Calculated properties

Crystal	Space group	Theory	Result
MoTeSe	R3m, no. 160	r2SCAN+rVV10 shifted to the HSE06 gap	calculated onset–gap separation (E_onset − E_gap) 0.53 eV; optical absorption edge at 10 μm⁻¹ (direct transitions only) 1.72 eV; α at 589 nm (direct transitions only) 22 per μm; ideal solar cell efficiency for a 0.5 μm thick absorber with direct absorption only 17.8 %
ZnFeRhO4	Imma, no. 74	r2SCAN+U	conduction-band density-of-states effective mass 6.7 m_e; conduction band effective density of states Nc at 300 K 4.3e+20 cm⁻³; E(next same-spin CB) − E(lowest CB) 0.17 eV; hole effective mass mh* 2.7 m_e; density-of-states mass md* for holes 2.5 m_e; Nv at 300 K 1e+20 cm⁻³
Na2CrTiSe4	P2/m, no. 10	DFT (r2SCAN)	chromium site moment 3.06 μ_B; titanium site moment 0.82 μ_B
C7H6ClNO4S	P-1	r2SCAN+rVV10	hole effective mass at 9° from [1−10] 6.7 m_e; hole effective mass at 15° from [11−1] 15 m_e; hole effective mass at 21° from [011] 25 m_e
Y6SnAs3S2	C2/m	DFT (r2SCAN)	average partial charge on yttrium by Bader partitioning 1.78 e; average partial charge on tin by Bader partitioning -1.85 e; average partial charge on arsenic by Bader partitioning -1.90 e; average partial charge on sulfur by Bader partitioning -1.57 e
Mg3Ga12Sn	P4/mmm, no. 123	DFT (r2SCAN)	width of the hyperbolic frequency range 0.00 eV; mean interband ε″ (800–2500 nm) 107
D03 Fe3Co	-	DFT (r2SCAN)	abs. cross section per particle volume (small sphere in water, 400–700 nm) 15 μm²/μm³; abs. cross section per particle volume (small sphere in water, 700–1350 nm) 5.5 μm²/μm³
TiAl2Ge	I4/mmm, no. 139	DFT (r2SCAN)	imaginary part of the interband dielectric function at 3 eV 26; imaginary part of the interband dielectric function at 5 eV 17
ZrCo2SiC	Cmcm	hybrid DFT (HSE06)	size of the largest magnetic moment inside any cobalt atomic sphere 1.03 μ_B; size of the largest magnetic moment inside any zirconium atomic sphere 0.17 μ_B
Li3Nb4O12	P1, no. 1	DFT (r2SCAN)	elastic tensor component C24 10.6 GPa; elastic tensor component C25 0.2 GPa; elastic tensor component C26 7.3 GPa; elastic tensor component C34 2.9 GPa; elastic tensor component C35 3.2 GPa; elastic tensor component C36 -4.0 GPa
Ni3Fe(PO4)4	Pm	r2SCAN+U	calculated electronic band gap 0.0 eV
Sc2RhGe2	P4/mbm, no. 127	DFT (r2SCAN)	imaginary part of the interband dielectric function at 3 eV 12; imaginary part of the interband dielectric function at 5 eV 9.8
Ti6Mn5Ga	Immm, no. 71	DFT (r2SCAN)	density of states at the Fermi level 0.89 per eV per atom
Cs2RaAm2O7	I4/mmm, no. 139	DFT (r2SCAN)	splitting between the top valence band and the next same-spin band 0.00 eV
InGaRhS4	Imma, no. 74	DFT (r2SCAN)	imaginary part of the interband dielectric function at 3 eV 6.1; imaginary part of the interband dielectric function at 5 eV 8.4
tetragonal Mg2CoH5	-	DFT (r2SCAN)	average volume of magnesium atoms by Bader partitioning 5.6 Å^3; average volume of cobalt atoms by Bader partitioning 15.3 Å^3; average volume of hydrogen atoms by Bader partitioning 7.4 Å^3
C9H6N6	P-1, no. 2	r2SCAN+rVV10 shifted to the HSE06 gap	optical absorption edge at 1 μm⁻¹ (direct transitions only) 4.51 eV; calculated onset–gap separation (E_onset − E_gap) 0.19 eV; optical absorption edge at 10 μm⁻¹ (direct transitions only) 4.65 eV; α at 589 nm (direct transitions only) 0.00 per μm; ideal solar cell efficiency for a 0.5 μm thick absorber with direct absorption only 0.0 %
NbCl5	P21/c, no. 14	r2SCAN+rVV10	effective mass of conduction electrons along a direction inclined 3° to the reciprocal lattice vector a* 16 m_e; me* along b 24 m_e
LiHfSbS4	Imma, no. 74	DFT (r2SCAN)	r2SCAN band gap without spin-orbit coupling 0.84 eV
EuBr2·6H2O	P321, no. 150	r2SCAN+rVV10	formation energy per atom -1.3 eV per atom
SrAlSbO5	C2/c, no. 15	DFT (r2SCAN)	linear pressure coefficient of Eg 75.4 meV/GPa; calculated derivative of the band gap with respect to ln V -9.04 eV; calculated hydrostatic deformation potential of the lowest direct gap (dE/d ln V) -7.89 eV; bulk modulus B 120 GPa
Rb2Mg2S3	C2/m, no. 12	r2SCAN+rVV10	ratio of bulk to shear moduli (K/G) 2.01; P-wave velocity VP 4.36 km/s; S-wave velocity VS 2.38 km/s; Debye-averaged speed of sound 2.66 km/s; Debye characteristic temperature 263 K; minimum lattice thermal conductivity 0.56 W m-1 K-1
NbMnAl2	P4/mmm, no. 123	DFT (r2SCAN)	density of states at the Fermi level 0.44 per eV per atom
Mg2Rh2Ge	Immm, no. 71	DFT (r2SCAN)	density of states at the Fermi level 0.41 per eV per atom